First-principles data

| formula | space group | functional | mean atomic volume [Å³/atom] |
|---|---|---|---|
| Sc5Pt2 | Ibam, #72 | r2SCAN | 20 |
| Pt8Ga | I4/mmm | r2SCAN | 15 |